First-principles data

Calculations on Rb2CoF4 (space group I4/mmm, no. 139) with r2SCAN-L yield a density of states N(E) averaged over approximately E_F ± 0.2 eV of 0.639 states/eV per atom, a spin polarization near the Fermi level of -100 % and a highest spin moment of any atom of 2.696 μ_B.